{"formula": "vanadium pentoxide", "sg": "I4/mmm", "case": "under an applied pressure of 12 GPa", "xc": "DFT (PBEsol)", "density of states within about 0.2 eV of the Fermi level [states/eV per atom]": 0.272}
{"formula": "CsLaCl4", "sg": "R-3m", "case": "under an applied pressure of 1.5 GPa", "xc": "DFT (PBEsol)", "computed smallest direct gap [eV]": 4.386}
{"formula": "CoNiSi2", "sg": "P4/mmm", "case": "fixed CoPdSi2 cell", "xc": "DFT (PBE)", "computed band gap [eV]": 0.00}
{"formula": "ZB gallium arsenide", "case": "(110)-plane biaxial strain: -1.2%", "xc": "HSE06@PBE", "computed band gap [eV]": 0.95, "measured": "unstrained GaAs (zincblende, F-43m): band gap 1.43 eV"}